First-principles data

Task: estimate the revPBE+D3(BJ) result for P_O in hexagonal LiO (1 in 16) (remark: doubtful: it includes the strain energy of another functional's geometry).
Answer: substitution energy 3.66 eV

Q: What does DFT-LDA give for Sb_Te (site 2 of 6) in ZrHfSeTe₃ (P3m1, no. 156) (1 in 18) (remark: doubtful: it includes the strain energy of another functional's geometry)?
A: The substitution energy is 1.28 eV.

Q: What does DFT (PBE) give for As_Se in Zn₃SnMg₂S₃Se₃ (P31m, no. 157) (1 in 9)?
A: The substitution energy is 1.33 eV.

Task: estimate the DFT (PBEsol) result for B_Ge in CaGeN₂ (I-42d, no. 122) (1 in 8).
Answer: substitution energy 1.01 eV